Relaxed structures from a DFT study of interstitial H near the interface of Si3N4 on Si(111)

They can include metastable forms and reference structures, such as a clean host or a free molecule. Learned potentials proposed many of the starting structures, and made any amorphous part.

A periodic cell (H26N83Si172, charge -1), relaxed in r2SCAN:
281
Lattice="11.5491 0 0 0 13.3358 0 -0.9832 0.6514 26.3475" pbc="T T T"
Si 1.598 3.399 0.506
Si 7.412 6.521 0.474
Si 11.132 6.699 0.487
Si 3.601 6.934 0.585
Si 11.217 0.321 0.746
Si 5.262 3.61 0.731
Si 1.778 10.192 0.681
Si 5.676 10.215 0.733
Si 3.486 0.199 0.787
Si 9.311 10.248 0.946
Si 9.333 3.391 1.008
Si 7.483 0.192 1.166
Si 1.629 5.698 1.194
Si 11.308 9.008 1.294
Si 7.465 8.864 1.405
Si 5.429 5.773 1.546
Si 3.676 9.108 1.474
Si 1.569 12.407 1.509
Si 3.469 2.394 1.589
Si 7.25 2.486 1.622
Si 9.31 5.673 1.601
Si 5.459 12.415 1.565
Si 11.314 2.422 1.73
Si 9.429 12.432 1.819
Si 1.661 5.695 3.677
Si 11.314 9.021 3.737
Si 7.439 8.988 3.808
Si 3.628 9.061 3.833
Si 3.546 2.397 3.932
Si 9.346 5.718 3.942
Si 5.503 5.757 3.907
Si 1.625 12.405 3.881
Si 5.478 12.416 3.907
Si 7.377 2.428 3.959
Si 11.296 2.389 4.04
Si 9.419 12.398 4.1
Si 1.685 7.907 4.539
Si 3.56 4.628 4.641
Si 9.392 7.954 4.626
Si 3.567 11.276 4.621
Si 7.418 11.252 4.61
Si 5.478 1.293 4.719
Si 7.412 4.631 4.72
Si 11.312 4.634 4.66
Si 5.519 7.96 4.688
Si 11.33 11.216 4.694
Si 1.664 1.262 4.754
Si 9.324 1.311 4.758
Si 1.694 7.907 6.933
Si -0.253 4.609 7.027
Si 3.592 4.599 7.025
Si 9.38 7.94 6.991
Si 5.518 7.955 7.041
Si -0.229 11.272 7.033
Si 3.593 11.274 6.964
Si 7.418 11.278 6.987
Si 1.679 1.272 7.099
Si 5.513 1.29 7.068
Si 9.338 1.283 7.106
Si 7.445 4.617 7.063
Si 1.696 10.137 7.716
Si 9.361 10.172 7.712
Si 1.662 3.51 7.848
Si -0.23 6.825 7.754
Si 3.604 6.805 7.794
Si 7.444 6.839 7.792
Si 5.504 10.184 7.799
Si -0.259 13.511 7.839
Si 3.614 13.468 7.798
Si 5.535 3.511 7.859
Si 9.363 3.497 7.864
Si 7.408 13.488 7.867
Si 1.7 10.17 10.041
Si 9.366 10.169 10.034
Si -0.217 6.811 10.102
Si 7.434 6.822 10.142
Si 3.642 13.452 10.13
Si 1.663 3.511 10.224
Si 5.582 3.499 10.245
Si 9.359 3.466 10.243
Si 3.635 6.774 10.16
Si 5.509 10.179 10.162
Si -0.242 13.54 10.212
Si 7.409 13.472 10.262
Si -0.235 9.065 10.708
Si 3.628 2.345 10.817
Si 3.574 9.011 10.823
Si 7.463 9.055 10.823
Si 9.379 5.724 10.856
Si 1.709 12.383 10.867
Si 9.388 12.356 10.871
Si 1.698 5.743 10.999
Si -0.258 2.428 11.102
Si 5.565 5.714 11.081
Si 5.488 12.345 11.104
Si 7.464 2.339 11.155
Si -0.25 9.069 12.996
Si 3.624 2.332 13.113
Si 3.498 9.028 13.138
Si 7.429 9.07 13.141
Si 9.399 5.794 13.178
Si 9.402 12.317 13.19
Si 1.694 12.438 13.203
Si 1.798 5.797 13.392
Si -0.276 2.539 13.528
Si 5.594 5.732 13.52
Si 5.423 12.289 13.541
Si 7.498 2.243 13.636
Si 9.393 8.034 13.863
Si -0.175 11.24 13.879
Si 1.688 1.348 14.018
Si 5.467 8.094 13.993
Si 7.477 11.228 14.02
Si 3.66 4.463 14.07
Si 1.553 8.05 14.07
Si 7.628 4.606 14.193
Si -0.22 5.01 14.205
Si 3.407 11.107 14.162
Si 9.565 1.031 14.276
Si 5.319 1.177 14.325
H 7.666 11.021 15.494
N 9.68 8.186 15.603
N 5.428 8.738 15.611
N 0.164 11.212 15.63
N 1.956 1.46 15.738
N 3.557 3.876 15.687
H 7 2.23 15.779
N 1.057 8.43 15.805
N 3.017 10.452 15.819
N -0.503 5.869 15.857
N 9.878 13.583 15.863
H 9.374 9.088 15.959
N 4.778 1.207 16.068
N 8.043 4.926 16.067
H 7.618 5.849 16.211
H 6.259 8.543 16.164
Si 3.353 2.239 16.302
Si -0.398 7.627 16.317
Si 1.35 10.107 16.322
H 1.56 0.764 16.373
H -0.499 3.048 16.475
Si 4.321 9.574 16.621
Si 9.791 5.035 16.685
Si -0.561 12.389 16.656
N 7.116 2.281 16.793
N 10.155 3.375 16.819
Si 8.787 13.34 17.188
Si 7.036 3.91 17.344
Si 4.008 4.407 17.273
N 7.06 13.014 17.26
Si 5.939 1.135 17.368
N 5.617 4.693 17.518
H 3.23 7.634 17.505
H 8.216 7.88 17.562
H 3.526 12.421 17.573
H 1.968 5.428 17.676
N 5.236 10.569 17.678
N 9.692 11.901 17.671
N 0.666 13.052 17.735
N 3.681 8.502 17.785
N 3.282 2.878 17.886
N 2.911 5.529 18.038
N 1.013 10.4 18.029
Si 6.626 11.505 18.034
N 10.859 8.161 18.054
H 0.334 0.562 18.191
N 9.575 5.811 18.193
Si 9.605 2.711 18.294
N 9.366 1.042 18.427
Si 9.306 7.45 18.434
N 7.863 10.36 18.536
N 3.235 12.161 18.511
N 8.135 3.613 18.673
Si 1.571 11.935 18.715
N 5.137 1.433 19.016
H 9.875 5.316 19.028
Si 0.105 9.346 19.049
H 0.137 3.517 19.131
Si 9.259 11.214 19.145
Si 4.468 11.154 19.177
Si 4.447 8.374 19.299
N -0.635 2.929 19.417
N 6.142 8.112 19.374
H 7.325 1.063 19.539
Si 3.76 2.556 19.456
N 5.899 12.072 19.477
Si 3.065 5.577 19.749
Si 7.35 9.259 19.689
Si 8.684 0.666 19.945
H 1.7 1.566 19.938
N 8.49 7.777 20.016
N 10.357 10.158 20.014
N 3.713 7.119 20.146
Si 7.766 4.179 20.218
Si 5.589 13.583 20.173
N 4.053 4.159 20.277
N 6.588 5.418 20.306
N 4.14 9.812 20.265
N 8.603 12.33 20.314
N 1.196 9.004 20.365
N 1.517 11.972 20.449
N 2.444 1.98 20.494
N 1.52 6.115 20.539
Si 6.829 7.016 20.489
Si 2.211 7.688 20.84
H 9.086 7.886 20.846
N 9.269 4.541 20.941
Si 10.37 3.174 21.011
N 9.159 1.83 21.145
Si 5.483 4.42 21.247
N 7.204 9.942 21.222
N 6.752 3.239 21.262
N 4.38 12.954 21.267
Si 1.368 10.494 21.383
N 6.579 0.649 21.569
Si 2.779 12.51 21.63
Si 7.745 11.556 21.724
N 0.327 3.923 21.782
Si 10.22 10.111 21.798
Si 0.658 5.582 21.911
Si 7.606 1.96 21.988
Si 3.779 9.646 22.042
Si 2.073 1.962 22.214
N 6.53 7.364 22.154
N 2.752 10.934 22.342
N 2.744 8.255 22.382
Si 9.419 5.051 22.54
N 10.703 6.217 22.529
N 0.156 10.449 22.527
Si 6.61 8.984 22.561
N 9.126 11.18 22.606
Si 5.493 13.142 22.58
N 9.611 8.709 22.762
N 2.426 13.678 22.771
N 5.167 5.008 22.88
N 6.535 11.897 23.017
H 2.602 5.486 23.112
N 5.086 9.559 23.074
N 0.596 1.925 23.189
N 3.33 2.701 23.244
N 8.046 5.516 23.334
N 1.683 5.892 23.288
N 9.943 3.612 23.393
Si 6.449 6.124 23.41
Si 0.095 3.529 23.493
N 7.815 1.898 23.677
Si 10.483 7.488 23.665
Si 1.979 7.551 23.788
Si 8.911 9.937 23.805
Si 3.294 1.082 24.038
Si 4.38 3.863 24.016
N 4.961 13.921 24.009
N 0.431 8.22 24.129
N 7.294 9.544 24.09
Si 5.946 10.664 24.089
Si 0.204 9.96 24.193
Si 6.355 1.535 24.573
Si 9.123 2.676 24.598
Si 0.58 1.716 24.907
N 5.606 2.999 24.861
N 10.182 10.178 24.907
Si 8.346 5.716 25.026
H 3.914 7.955 24.988
H 2.054 11.178 25.006
N 9.677 6.891 25.135
N 0.623 3.498 25.162
H 6.277 3.673 25.228
N 6.718 6.464 25.161
N 2.96 7.666 25.183
H 4.956 12.266 25.242
H 3.313 5.541 25.34
N 1.14 10.844 25.284
N 2.159 1.004 25.387
N 10.346 1.474 25.352
N 3.854 4.687 25.406
H 10.139 11.087 25.351
N 5.046 11.259 25.384
N 8.537 4.042 25.598
H 7.669 13.338 25.619
N 7.056 0.766 25.873
H 8.138 11.282 25.85

A periodic cell (H26N83Si172, charge +1), relaxed in r2SCAN:
281
Lattice="11.5491 0 0 0 13.3358 0 -0.9832 0.6514 26.3475" pbc="T T T"
Si 1.609 3.393 0.492
Si 7.425 6.514 0.459
Si 11.14 6.689 0.468
Si 3.614 6.928 0.569
Si 11.219 0.312 0.727
Si 5.273 3.604 0.703
Si 1.787 10.186 0.658
Si 5.684 10.211 0.716
Si 3.488 0.19 0.766
Si 9.319 10.239 0.922
Si 9.345 3.387 0.992
Si 7.488 0.185 1.144
Si 1.641 5.692 1.177
Si 11.317 9.003 1.263
Si 7.472 8.859 1.386
Si 5.44 5.764 1.527
Si 3.683 9.102 1.456
Si 1.571 12.399 1.488
Si 5.462 12.41 1.545
Si 3.482 2.386 1.567
Si 7.259 2.48 1.599
Si 9.321 5.667 1.589
Si 11.323 2.412 1.714
Si 9.43 12.421 1.8
Si 1.671 5.692 3.663
Si 11.326 9.015 3.716
Si 7.45 8.983 3.79
Si 3.637 9.054 3.814
Si 3.557 2.39 3.912
Si 7.387 2.421 3.938
Si 5.512 5.748 3.888
Si 9.353 5.713 3.927
Si 1.631 12.397 3.86
Si 5.485 12.411 3.886
Si 11.306 2.382 4.022
Si 9.426 12.391 4.079
Si 1.692 7.905 4.532
Si 3.566 4.62 4.629
Si 11.318 4.629 4.649
Si 9.4 7.95 4.616
Si 7.421 11.249 4.597
Si 3.571 11.272 4.607
Si 1.67 1.257 4.741
Si 5.485 1.288 4.705
Si 9.33 1.305 4.744
Si 7.418 4.625 4.709
Si 5.525 7.954 4.672
Si 11.333 11.21 4.681
Si 1.695 7.907 6.927
Si 3.593 11.271 6.95
Si -0.255 4.606 7.015
Si 3.589 4.598 7.016
Si 9.383 7.938 6.979
Si 5.518 7.95 7.024
Si -0.23 11.267 7.02
Si 7.415 11.274 6.972
Si 1.68 1.268 7.086
Si 5.514 1.285 7.055
Si 9.339 1.28 7.092
Si 7.444 4.613 7.051
Si 1.692 10.14 7.714
Si 9.355 10.171 7.706
Si 1.655 3.507 7.843
Si -0.232 6.822 7.756
Si 3.605 6.805 7.795
Si 7.44 6.838 7.784
Si 5.499 10.179 7.789
Si -0.262 13.509 7.836
Si 3.611 13.465 7.792
Si 5.532 3.508 7.857
Si 9.358 3.495 7.86
Si 7.407 13.486 7.861
Si 1.693 10.173 10.038
Si 9.357 10.17 10.028
Si -0.225 6.808 10.105
Si 7.426 6.824 10.132
Si 3.634 13.451 10.124
Si 1.647 3.51 10.22
Si 5.571 3.501 10.245
Si 9.344 3.47 10.238
Si 3.628 6.778 10.163
Si 5.499 10.175 10.151
Si -0.254 13.541 10.206
Si 7.403 13.476 10.256
Si -0.247 9.068 10.71
Si 3.611 2.347 10.82
Si 3.561 9.015 10.83
Si 7.451 9.058 10.828
Si 9.361 5.729 10.867
Si 1.695 12.389 10.874
Si 9.374 12.357 10.876
Si 1.689 5.743 11.008
Si -0.281 2.434 11.106
Si 5.556 5.719 11.09
Si 5.477 12.346 11.096
Si 7.445 2.339 11.168
Si -0.267 9.07 12.998
Si 3.605 2.328 13.116
Si 3.478 9.034 13.143
Si 7.411 9.074 13.145
Si 9.368 5.802 13.187
Si 9.388 12.33 13.197
Si 1.677 12.45 13.212
Si 1.786 5.79 13.402
Si -0.305 2.563 13.538
Si 5.608 5.741 13.532
Si 5.407 12.278 13.528
Si 7.473 2.284 13.655
Si 9.372 8.043 13.872
Si -0.191 11.244 13.882
Si 1.653 1.369 14.024
Si 5.445 8.098 13.994
Si 7.461 11.234 14.02
Si 3.673 4.467 14.053
Si 1.537 8.049 14.075
Si -0.245 5.024 14.201
Si 3.388 11.112 14.164
Si 9.538 1.05 14.286
Si 5.299 1.154 14.315
Si 7.639 4.654 14.325
H 7.638 11.034 15.494
N 9.681 8.223 15.595
N 5.415 8.737 15.609
N 0.154 11.213 15.626
N 1.918 1.504 15.744
N 3.623 3.853 15.672
H 6.811 2.322 15.759
N -0.537 5.873 15.825
N 1.048 8.423 15.804
N 3.005 10.453 15.812
N 9.861 13.578 15.852
N 8.076 4.849 16.05
H 9.376 9.121 15.961
N 4.73 1.125 16.053
H 6.247 8.526 16.156
Si 3.36 2.208 16.284
Si -0.42 7.621 16.311
Si 1.337 10.103 16.321
H 1.514 0.813 16.383
H -0.35 3.138 16.603
Si 9.726 5.024 16.64
Si 4.316 9.586 16.618
Si -0.568 12.392 16.653
N 6.921 2.373 16.772
N 10.246 3.39 16.842
Si 8.783 13.336 17.185
Si 7.14 3.98 17.265
Si 3.947 4.39 17.26
N 7.051 13.039 17.253
Si 5.893 1.129 17.37
N 5.617 4.783 17.525
H 3.193 7.671 17.503
H 8.192 7.853 17.542
H 1.992 5.577 17.642
H 3.516 12.419 17.561
N 5.23 10.581 17.67
N 9.685 11.905 17.667
N 0.658 13.058 17.729
N 3.679 8.515 17.786
N 3.327 2.872 17.868
H 5.738 5.707 17.93
N 2.925 5.536 18.038
N 10.848 8.154 18.049
N 1.002 10.399 18.023
Si 6.62 11.518 18.024
H 0.306 0.552 18.203
N 9.576 5.804 18.171
Si 9.646 2.721 18.287
N 9.344 1.059 18.407
Si 9.288 7.435 18.41
N 7.854 10.366 18.522
N 3.226 12.165 18.502
N 8.148 3.614 18.64
Si 1.562 11.934 18.708
H 10.109 5.379 18.923
N 5.115 1.424 19.02
Si 0.092 9.341 19.041
Si 9.25 11.214 19.141
H 0.17 3.477 19.165
Si 4.462 11.164 19.172
Si 4.438 8.389 19.304
N -0.613 2.897 19.438
N 6.133 8.105 19.362
H 7.311 1.068 19.537
Si 3.76 2.548 19.461
N 5.895 12.078 19.468
Si 7.344 9.26 19.672
Si 3.055 5.582 19.761
Si 8.673 0.672 19.933
H 1.727 1.504 19.939
N 8.484 7.783 20
N 10.348 10.157 20.006
N 3.705 7.125 20.14
Si 7.789 4.184 20.187
Si 5.581 13.581 20.175
N 4.061 4.166 20.251
N 6.593 5.424 20.257
N 4.137 9.821 20.263
N 8.595 12.334 20.306
N 1.187 9.004 20.356
N 1.511 11.971 20.441
N 2.436 1.993 20.48
N 1.516 6.113 20.534
Si 6.841 7.022 20.485
Si 2.202 7.694 20.837
H 9.087 7.895 20.825
N 9.281 4.534 20.931
Si 10.371 3.16 21.02
N 9.151 1.825 21.139
N 6.764 3.252 21.234
Si 5.497 4.424 21.226
N 7.197 9.939 21.209
N 4.374 12.937 21.263
Si 1.361 10.493 21.375
N 6.557 0.666 21.567
Si 2.772 12.506 21.625
Si 7.744 11.551 21.714
N 0.343 3.916 21.784
Si 10.216 10.104 21.788
Si 0.661 5.577 21.912
Si 7.6 1.965 21.974
Si 3.773 9.651 22.04
N 6.531 7.359 22.146
Si 2.062 1.972 22.202
N 2.741 10.934 22.342
N 2.74 8.257 22.376
Si 9.421 5.048 22.525
N 10.707 6.211 22.525
N 0.151 10.444 22.519
Si 6.607 8.982 22.551
N 9.123 11.172 22.597
Si 5.487 13.138 22.574
N 9.61 8.702 22.756
N 2.42 13.686 22.752
N 5.174 5.004 22.861
N 6.538 11.899 23.007
H 2.608 5.489 23.109
N 5.084 9.558 23.067
N 0.588 1.918 23.182
N 3.324 2.705 23.232
N 8.047 5.511 23.319
N 1.688 5.893 23.285
N 9.945 3.606 23.379
Si 6.451 6.12 23.399
Si 0.097 3.525 23.489
N 7.808 1.906 23.664
Si 10.485 7.483 23.655
Si 1.98 7.552 23.78
Si 8.911 9.93 23.795
Si 3.291 1.082 24.02
Si 4.381 3.862 23.997
N 4.954 13.916 24.006
N 0.43 8.216 24.13
N 7.293 9.54 24.081
Si 5.95 10.663 24.077
Si 0.203 9.956 24.18
Si 6.351 1.534 24.558
Si 9.121 2.67 24.58
Si 0.578 1.705 24.894
N 5.601 2.997 24.854
N 10.182 10.179 24.903
Si 8.351 5.708 25.006
H 3.916 7.977 24.97
H 2.054 11.181 24.98
N 9.68 6.881 25.127
N 0.626 3.489 25.157
H 6.28 3.672 25.203
N 6.725 6.456 25.153
N 2.97 7.666 25.172
H 4.947 12.264 25.224
N 10.343 1.467 25.342
H 3.332 5.556 25.322
N 1.146 10.839 25.268
H 10.141 11.104 25.313
N 2.158 0.996 25.373
N 3.861 4.694 25.387
N 5.055 11.26 25.376
N 8.545 4.039 25.586
H 7.667 13.332 25.593
H 8.144 11.282 25.832
N 7.063 0.765 25.856

A periodic cell (H26N83Si172, net moment 1 μB), relaxed in r2SCAN:
281
Lattice="11.5491 0 0 0 13.3358 0 -0.9832 0.6514 26.3475" pbc="T T T"
Si 1.603 3.398 0.495
Si 7.418 6.518 0.465
Si 11.135 6.694 0.474
Si 3.607 6.931 0.574
Si 11.219 0.318 0.735
Si 5.266 3.607 0.719
Si 1.782 10.189 0.668
Si 5.679 10.215 0.724
Si 3.487 0.196 0.778
Si 9.315 10.246 0.933
Si 9.338 3.391 1.001
Si 7.485 0.191 1.156
Si 1.634 5.696 1.184
Si 11.311 9.007 1.276
Si 7.468 8.863 1.395
Si 5.434 5.77 1.536
Si 3.679 9.105 1.464
Si 1.569 12.403 1.498
Si 3.474 2.392 1.58
Si 7.253 2.484 1.612
Si 9.315 5.672 1.595
Si 5.46 12.414 1.555
Si 11.318 2.419 1.721
Si 9.43 12.428 1.81
Si 1.665 5.696 3.669
Si 11.319 9.021 3.725
Si 7.443 8.989 3.799
Si 3.632 9.06 3.823
Si 3.55 2.397 3.922
Si 7.381 2.427 3.949
Si 9.348 5.719 3.934
Si 5.507 5.756 3.897
Si 1.627 12.403 3.87
Si 5.48 12.417 3.897
Si 11.3 2.388 4.03
Si 9.422 12.397 4.09
Si 1.688 7.909 4.534
Si 3.562 4.627 4.634
Si 9.395 7.955 4.62
Si 3.568 11.276 4.614
Si 7.419 11.254 4.604
Si 1.666 1.262 4.748
Si 5.48 1.294 4.713
Si 7.414 4.632 4.714
Si 11.314 4.634 4.653
Si 5.521 7.961 4.681
Si 11.331 11.216 4.688
Si 9.326 1.311 4.751
Si 1.694 7.911 6.928
Si -0.254 4.611 7.019
Si 3.59 4.603 7.02
Si 9.38 7.943 6.984
Si 5.517 7.957 7.033
Si -0.23 11.273 7.027
Si 3.592 11.277 6.957
Si 7.415 11.28 6.98
Si 1.679 1.273 7.093
Si 5.512 1.292 7.061
Si 9.338 1.285 7.099
Si 7.443 4.619 7.057
Si 1.693 10.142 7.714
Si 9.357 10.175 7.708
Si 1.658 3.512 7.844
Si -0.232 6.828 7.751
Si 3.603 6.81 7.792
Si 7.441 6.842 7.788
Si 5.501 10.186 7.796
Si -0.261 13.513 7.837
Si 3.612 13.47 7.795
Si 5.533 3.514 7.856
Si 9.361 3.499 7.859
Si 7.407 13.491 7.864
Si 1.696 10.175 10.038
Si 9.36 10.175 10.03
Si -0.222 6.816 10.098
Si 7.428 6.827 10.137
Si 3.638 13.456 10.127
Si 1.656 3.515 10.22
Si 5.575 3.505 10.242
Si 9.354 3.472 10.237
Si 3.629 6.782 10.159
Si 5.503 10.183 10.158
Si -0.247 13.544 10.208
Si 7.405 13.477 10.259
Si -0.243 9.071 10.707
Si 3.619 2.35 10.819
Si 3.567 9.018 10.826
Si 7.456 9.061 10.824
Si 9.371 5.731 10.855
Si 1.702 12.388 10.868
Si 9.381 12.361 10.872
Si 1.691 5.748 10.999
Si -0.267 2.435 11.101
Si 5.557 5.721 11.081
Si 5.481 12.352 11.105
Si 7.456 2.345 11.154
Si -0.259 9.074 12.995
Si 3.614 2.338 13.114
Si 3.489 9.036 13.14
Si 7.42 9.077 13.142
Si 9.387 5.799 13.177
Si 9.394 12.324 13.191
Si 1.686 12.441 13.203
Si 1.787 5.802 13.391
Si -0.283 2.548 13.531
Si 5.583 5.738 13.522
Si 5.416 12.296 13.542
Si 7.489 2.251 13.639
Si 9.382 8.04 13.864
Si -0.184 11.245 13.881
Si 1.678 1.352 14.021
Si 5.458 8.101 13.994
Si 7.468 11.235 14.022
Si 3.648 4.467 14.072
Si 1.544 8.056 14.07
Si 7.618 4.615 14.203
Si -0.232 5.015 14.203
Si 3.4 11.113 14.166
Si 9.558 1.04 14.281
Si 5.309 1.185 14.327
H 7.657 11.028 15.494
N 9.672 8.19 15.6
N 5.421 8.743 15.609
N 0.158 11.217 15.627
N 1.948 1.461 15.738
N 3.546 3.878 15.684
H 6.984 2.232 15.776
N -0.514 5.871 15.848
N 1.047 8.434 15.8
N 3.01 10.455 15.816
N 9.868 13.585 15.859
H 9.36 9.088 15.964
N 4.77 1.21 16.064
N 8.034 4.932 16.065
H 7.609 5.853 16.219
H 6.251 8.545 16.163
Si 3.344 2.241 16.304
Si -0.406 7.631 16.316
Si 1.343 10.111 16.322
H 1.549 0.767 16.375
H -0.5 3.054 16.477
Si 4.313 9.577 16.622
Si 9.784 5.035 16.684
Si -0.567 12.393 16.657
N 7.109 2.282 16.788
N 10.146 3.374 16.807
Si 8.778 13.34 17.185
Si 7.028 3.91 17.343
Si 4 4.41 17.272
N 7.052 13.015 17.255
Si 5.933 1.136 17.368
N 5.61 4.696 17.507
H 3.224 7.634 17.503
H 8.211 7.877 17.559
H 3.522 12.423 17.571
H 1.961 5.427 17.677
N 5.229 10.571 17.676
N 9.684 11.902 17.665
N 0.661 13.056 17.733
N 3.673 8.503 17.782
N 3.276 2.88 17.885
N 2.905 5.533 18.034
N 10.854 8.161 18.049
N 1.006 10.404 18.025
Si 6.62 11.506 18.032
H 0.328 0.566 18.191
N 9.575 5.811 18.191
Si 9.599 2.71 18.285
N 9.36 1.043 18.42
Si 9.301 7.449 18.433
N 7.858 10.36 18.531
N 3.23 12.163 18.508
N 8.13 3.613 18.666
Si 1.566 11.938 18.714
N 5.133 1.434 19.012
H 9.87 5.315 19.027
Si 0.101 9.346 19.046
H 0.133 3.52 19.117
Si 9.254 11.213 19.141
Si 4.463 11.156 19.176
Si 4.442 8.376 19.296
N -0.637 2.93 19.403
N 6.138 8.113 19.369
H 7.322 1.063 19.536
Si 3.756 2.556 19.454
N 5.895 12.073 19.474
Si 3.062 5.578 19.746
Si 7.346 9.259 19.685
Si 8.681 0.665 19.941
H 1.697 1.566 19.935
N 8.486 7.776 20.012
N 10.353 10.157 20.009
N 3.71 7.119 20.142
Si 7.763 4.18 20.213
Si 5.586 13.584 20.17
N 4.05 4.16 20.272
N 6.585 5.418 20.299
N 4.136 9.812 20.262
N 8.6 12.329 20.311
N 1.193 9.005 20.359
N 1.513 11.972 20.446
N 2.442 1.979 20.491
N 1.517 6.115 20.533
Si 6.824 7.016 20.483
Si 2.208 7.688 20.835
H 9.081 7.886 20.843
N 9.268 4.54 20.933
Si 10.37 3.173 20.997
N 9.159 1.831 21.139
Si 5.481 4.419 21.241
N 7.203 9.942 21.219
N 6.75 3.239 21.256
N 4.378 12.954 21.265
Si 1.366 10.493 21.379
N 6.577 0.65 21.566
Si 2.777 12.509 21.628
Si 7.744 11.555 21.72
N 0.322 3.921 21.773
Si 10.218 10.109 21.792
Si 0.655 5.58 21.903
Si 7.606 1.961 21.982
Si 3.776 9.645 22.039
N 6.527 7.363 22.149
Si 2.073 1.959 22.209
N 2.749 10.933 22.339
N 2.74 8.254 22.378
Si 9.419 5.049 22.532
N 10.701 6.216 22.521
N 0.154 10.445 22.522
Si 6.608 8.983 22.557
N 9.126 11.178 22.603
Si 5.493 13.141 22.576
N 9.609 8.707 22.759
N 2.425 13.676 22.769
N 5.166 5.006 22.876
N 6.535 11.897 23.013
H 2.599 5.482 23.104
N 5.084 9.557 23.071
N 0.596 1.926 23.183
N 3.331 2.699 23.24
N 8.044 5.513 23.325
N 1.68 5.887 23.282
N 9.944 3.616 23.393
Si 6.447 6.122 23.402
Si 0.095 3.53 23.485
N 7.816 1.9 23.672
Si 10.482 7.485 23.657
Si 1.977 7.546 23.78
Si 8.91 9.935 23.8
Si 3.296 1.081 24.033
Si 4.381 3.861 24.009
N 4.962 13.919 24.008
N 0.429 8.216 24.129
N 7.293 9.543 24.087
Si 5.946 10.663 24.083
Si 0.203 9.956 24.185
Si 6.356 1.536 24.567
Si 9.123 2.675 24.591
Si 0.582 1.715 24.898
N 5.606 2.999 24.859
N 10.182 10.178 24.905
Si 8.347 5.712 25.013
H 3.913 7.959 24.974
H 2.054 11.178 24.99
N 9.677 6.885 25.129
N 0.626 3.496 25.157
H 6.282 3.674 25.214
N 6.721 6.46 25.157
N 2.963 7.661 25.175
H 4.952 12.267 25.232
N 10.347 1.473 25.348
H 3.321 5.545 25.332
N 1.143 10.839 25.275
H 10.142 11.098 25.327
N 2.16 1.003 25.382
N 3.855 4.687 25.399
N 5.05 11.261 25.381
N 8.538 4.042 25.594
H 7.669 13.336 25.608
H 8.141 11.285 25.84
N 7.062 0.768 25.867
